First-principles data

CaZrN2 (space group R-3m), on the lattice of SrZrN2 by DFT (PBEsol) → lowest zone-center optical phonon frequency (negative if imaginary) 55.82 cm-1